Q: What does LAK on r²SCAN geometries give for an In atom (bonded to 5 O; to 6 O without the defect; 2.20 Å from the defect) at an O vacancy (charge +2; the missing O was bonded to 1 In and 3 Zn; nearest metals Zn at 2.2 Å, In at 2.2 Å, Zn at 2.4 Å, Zn at 2.5 Å and Zn at 3.3 Å) in amorphous-phase InGaZnO₄ (remark: such values missed their lab check, which had only other elements; a learned potential made the glass; the sign means little, as η is near 1)?
A: The ¹¹⁵In quadrupole coupling C_Q (eQV_zz/h) is 144 MHz.